1. HfV4Mn5 in P4/mmm, no. 123: r2SCAN meta-GGA Hf magnetic moment -0.56 Bohr magnetons
2. orthorhombic triiron boride: r2SCAN meta-GGA B magnetic moment -0.21 Bohr magnetons
3. MnCo3Zn in Cmcm, no. 63: r2SCAN meta-GGA Mn magnetic moment 3.20 Bohr magnetons, Zn magnetic moment -0.08 Bohr magnetons
4. Mn2FeSi in F-43m, no. 216: r2SCAN meta-GGA Fe magnetic moment 1.11 Bohr magnetons
5. Mg30CoVO32 in P4/mmm: r2SCAN+U Co magnetic moment 2.61 Bohr magnetons, V magnetic moment -2.23 Bohr magnetons
6. CsFeSbCl6 in C2, no. 5: r2SCAN+U+rVV10 Fe magnetic moment 3.62 Bohr magnetons
7. Zr6FeZn2 in P-62m: r2SCAN meta-GGA Fe magnetic moment 1.25 Bohr magnetons
8. Rb3Gd(PO4)2 in P-3m1, no. 164: r2SCAN meta-GGA Gd magnetic moment 6.86 Bohr magnetons